crystal & case & theory & remark & result \\
\hline
Y-substituted wurtzite Al0.67Sc0.33N (16.7% cation-site substitution) & cell and ions relaxed to zero stress, single Al24Sc16Y8N48 SQS cell & HSE06 on r²SCAN+rVV10 geometries & this method missed its lab check & theoretical band gap (counting any defect levels) 4.0 eV \\
antipolar orthorhombic (Pbca) Hf0.5Zr0.5O2 with Ge on 6.25% of the cation sites & clamped to the polar phase's (001) plane at -3% biaxial strain, in its own lowest orientation, one quasi-random Hf15Zr15Ge2O64 cell & DFT (r2SCAN) & not checked against measurements & theoretical band gap (counting any defect levels) 3.9 eV \\
the 180° domain wall on (110) in tetragonal BaTiO3 & with a and b clamped to SrTiO3 & r²SCAN+rVV10 & not checked against measurements & theoretical band gap (of a single domain, on the supercell's k-mesh) 2.3 eV; theoretical band gap (with the walls, on the supercell's k-mesh) 2.3 eV; valence band maximum relative to that of a single domain 0.00 eV; conduction band edge relative to a single domain's -0.01 eV \\
tetragonal (P42/nmc) HfO2 with Ce on 6.25% of the cation sites & stress-free, one quasi-random Hf30Ce2O64 cell & hybrid DFT (HSE06) & not checked against measurements & theoretical band gap (counting any defect levels) 4.4 eV \\
tetragonal (P42/nmc) Hf0.5Zr0.5O2 with Al on 6.25% of the cation sites and W on 3.12% of the cation sites & stress-free, one quasi-random Zr15Hf14Al2WO64 cell & DFT (PBEsol) & not checked against measurements; the tetragonal cell is distorted, and is tetragonal only on average & theoretical band gap (counting any defect levels) 3.0 eV \\
rutile TiO2 with 2 Ti replaced by Y and 1 oxygen vacancy in a supercell of 8 formula units & lowest-energy configuration found, (101) film coherently strained to SnO2, space group P1 & DD-PBE0 on r²SCAN+rVV10 geometries & not checked against measurements & theoretical band gap 4.2 eV \\
HfO2 in the antipolar Pbca structure, dual-substituted on the cation sublattice with 12.5% Lu and 12.5% Nb & cell and ions relaxed to zero stress, single Hf24Lu4Nb4O64 SQS cell & r²SCAN+rVV10 & not checked against measurements & theoretical band gap (counting any defect levels) 3.3 eV \\
tetragonal (P42/nmc) HfO2 & clamped to the polar phase's (101) plane at 0% biaxial strain, in its own lowest orientation & HSE06 on r²SCAN+rVV10 geometries & not checked against measurements & theoretical band gap 6.4 eV \\